Crystal	Symmetry	Case	Method	Remark	Result
AlSb	F$\bar{4}$3m	Al knock-on, bonded to 4 Sb, 144-atom cell at 0 K, kicked along [-1 -0.72 0.65], 11° from pointing at a bonded neighbour, on a line that passes 0.5 Å from the Sb atom 2.6 Å ahead	r2SCAN molecular dynamics	not checked against measurements; run without spin, though a magnetic state lies lower	E$_{stored}$ (relaxed defects, E$_{PKA}$ = 18.8 eV) 4.35 eV
a-InGaZnO (In:Ga:Zn = 1:4:1)	-	O atom (bonded to 1 In and 2 Ga; 2.96 Å from the defect) at an O vacancy holding two H (charge +2; as one H on metal and a hydroxyl; the missing O was bonded to 1 In, 1 Ga and 1 Zn; nearest metals Ga at 2.0 Å, In at 2.2 Å, Zn at 2.2 Å, Ga at 3.2 Å and Ga at 3.8 Å)	LAK on r2SCAN geometries	such values missed their lab check; a learned potential made the glass	oxygen-17 quadrupolar coupling C_Q 4.98 MHz